{"compound": "LuThAl6 intermetallic", "space_group": "No. 187", "system": "point defect He_i^{×}, vs. pure elements, 24 atoms/cell", "method": "PET-MAD-S 1.6 (machine-learned potential)", "E_form [eV]": 2.72}
{"compound": "rutile titania(100) surface", "system": "6.9 Å slab", "lab value": "TiO2 (rutile, P42/mnm): mean surface energy 2.2 J/m² (anhydrous surface)", "method": "r2SCAN+rVV10", "remark": "doubtful: it includes the strain energy of another functional's geometry", "E_surf [J/m^2]": 1.29}